Computed values

r²SCAN+rVV10 run on ZrN/o-Hf₀.₅Zr₀.₅O₂/ZrN stack in short circuit ((001)-oriented Pca2_1 film, Zr-terminated (111) electrodes), NaCl-type ZrN strained onto a cation-ordered film of 8 cation planes, sharp-interface monodomain model, polarization relative to the cubic CaF₂-type structure (remark: this method missed its lab check; the electrode is strained by up to 6.7%; a band edge is near the Fermi level in r2SCAN+rVV10, so carriers may spill into the film; electrons in the film probably pin an interface's barrier; includes any change in the interface's bonding) finished: n-type SBH difference between polarization states (away from minus toward the electrode) = 0.69 eV
r2SCAN run on additional tantalum atom in the amorphous W₅₀Si₂₀N₃₀ matrix, atom relaxed after insertion at the largest voids, unweighted mean over sites (remark: a learned potential made the glass) finished: net Bader charge on Ta at the saddle point of the lowest-barrier jump = 1.41 e, Bader atomic volume of Ta at the saddle point of the lowest-barrier jump = 12.9 Å3, local magnetic moment of Ta at the transition state of the lowest-barrier jump = 0 μ_B, shortest interatomic distance to Ta at the saddle point of the minimum-barrier jump = 2.07 Å
r2SCAN run on wurtzite beryllium oxide, Fe in an interstitial position (Feᵢ) (remark: the guest may have taken a host atom's site) finished: Bader charge on Fe for defect charge state q = +3 = 1.77 e, Bader charge on Fe for defect charge state q = +2 = 1.27 e
ωB97X-D3(BJ) run on the gas-phase ligand exchange In(CH3)3 + SiCl(CH3)3 → In(CH3)2Cl + Si(CH3)4 finished: ΔS of reaction at 1 bar and 298 K = -23.9 J/(mol K), ΣZPE(products) − ΣZPE(reactants) = 4.4 kJ/mol
ωB97M-V//ωB97X-D3(BJ) run on the reactant complex of the gas-phase protolysis HfI4 + (CH3)2NNH2 → Hf(CH3N(CH3)NH)I3 + HI, singlet (remark: not checked against measurements) finished: enthalpy at 298 K with respect to the infinitely separated reactants = -106.3 kJ/mol
r2SCAN run on amorphous In-Zn oxide (In:Zn = 2:1), O atom (bonded to 3 In and 1 Zn; 3.72 Å from the defect) at interstitial H (charge -1; as a hydroxyl; nearest metals In at 2.4 Å, In at 2.5 Å, Zn at 2.6 Å, In at 2.7 Å and In at 2.8 Å) (remark: such values missed their lab check; a learned potential made the glass; it may ionize in a larger cell; metals trap two of the electrons, and in HSE06 such forms are almost never as stable as charge +1; includes a lasting rearrangement of the glass) finished: C_Q(¹⁷O) = 2.76 MHz, EFG asymmetry parameter η = 0.50
PBEsol on r²SCAN geometries run on initially bare Al(111), then modified (added F: 7.3 per nm²), recoil ejection of AlF from the surface, kick along the outward normal to the group AlF as a whole, which has 3 Al-F bonds to the surface and whose Al lies 1.58 Å below the highest atom, 0.83 nm² cell at 0 K (remark: the same calculation in r2SCAN missed its lab check on differences between elements' cohesive energies) finished: frozen-fragment dissociation energy for loss of neutral AlF = 6.36 eV
HSE06 on r²SCAN geometries run on amorphous In-Ga-Zn oxide (In:Ga:Zn = 1:4:1), H on metal at an O vacancy holding two H (charge +2) (remark: such values missed their lab check, which had only other elements; a learned potential made the glass; some sites aren't minima in HSE06; some sites include a lasting rearrangement of the glass) finished: mean abs(C_Q) for ²H over 9 sites = 0.073 MHz, unsigned quadrupolar coupling C_Q of the ²H nucleus, lowest value among 9 sites = 0.043 MHz, unsigned quadrupolar coupling C_Q of the ²H nucleus, greatest value among 9 sites = 0.104 MHz, variability (1 SD) in the magnitude of the ²H QCC (C_Q) across 9 sites = 0.018 MHz, site-averaged ²H quadrupolar coupling magnitude abs(C_Q) over 3 sites bonded to 1 Ga = 0.076 MHz, site-averaged ²H quadrupolar coupling magnitude abs(C_Q) over 3 sites bonded to 2 Ga = 0.091 MHz